DFT results

Within DFT (LDA), trigonal Ge₂VBiS₅ (space group P3m1) (under an applied pressure of 6 GPa) is found to have a magnetic moment of 0.22 μB per atom.

Within DFT (PBE), ScInN2 (space group R-3m) is found to have an elastic Debye temperature of 570.8 K.

Within PW91, NbC (space group P-6m2) (on the lattice of NbN) is found to have a density of states within about 0.2 eV of the Fermi level of 0.702 states/eV per atom.

Sr2NbTiO6 (space group P4/mmm) was studied in DFT (r2SCAN), where its density of states within about 0.2 eV of the Fermi level equals 0.203 states/eV per atom.

platinum was studied in RPBE, where its bulk modulus equals 228 GPa. Measurements on it find a bulk modulus of 277 GPa (isothermal).

rhombohedral BiLi₂SbS₆ (space group R3̄) was studied in PET-OMat-S (machine-learned potential), where its bulk modulus equals 22 GPa.

Within rev-vdW-DF2, PtGe (space group P63mc) is found to have a density of states within about 0.2 eV of the Fermi level of 0.499 states/eV per atom.

Within PET-OMat-S (machine-learned potential), tetragonal Pt₃W (space group I4/mmm) ((001) biaxial strain, ε = -2.25%) is found to have a volume of 15.2 Å³ per atom.

Within SevenNet-l3i5 (machine-learned potential), trigonal CrZrHfN₃ (space group P3m1) (remark: not the ground state; without LO-TO splitting) is found to have a highest zone-center phonon of 520 cm⁻¹.

rhombohedral TiZrMn₂O₆ (space group R3) was studied in RPBE (remark: not the ground state), where its magnetic moment equals 1.00 μB per atom.

Within PW91, rhombohedral GaAlSc₂O₆ (space group R3) (remark: doubtful: it includes the strain energy of another functional's geometry) is found to have a formation energy of -3.05 eV per atom.

A two-dimensional (2D) nanosheet of MoWTe₄ was studied in revTPSS, where its ionization energy equals 4.85 eV.